double perovskite La$_2$LiO$_6$Sb(010) slab, 5.7 Å film | vdW-DF-cx | ionization potential: 5.2 eV
AgBaFSe [No. 129], rubidium dopant on a barium site, 1 in 8 | GGA-PBEsol | computed widest gap near the Fermi level: 1.306 eV | computed gap between filled and empty levels: 0.000 eV